Computed values

Q: What does r2SCAN+rVV10 give for cubic CdS(100)/monoclinic Al2O3(100)?
A: The ideal work of separation (W_sep) is 0.52 J/m2, the minimum atom–atom distance between film and substrate is 2.39 Å and the interface dipole Δ is 0.34 eV.

Q: What does r2SCAN+rVV10 give for an Os(0001)/Mo2N(100) stack?
A: The separation work is 4.44 J/m2, the work of adhesion Wad (at most 2γ_metal) is 4.44 J/m2, the contact angle θ is 77 degrees and the interfacial spacing d is 2.24 Å.

Task: estimate the r2SCAN+rVV10 result for cubic Mg2Ge(111)/tetragonal TeO2(110).
Answer: ideal work of separation (W_sep) 1.47 J/m2, minimum atom–atom distance between film and substrate 1.91 Å and interface dipole Δ -0.22 eV

Task: estimate the r2SCAN+rVV10 result for tetragonal MgF2(101)/orthorhombic MgB4(001).
Answer: ideal work of separation (W_sep) 1.13 J/m2, minimum atom–atom distance between film and substrate 2.01 Å and interface dipole Δ -0.15 eV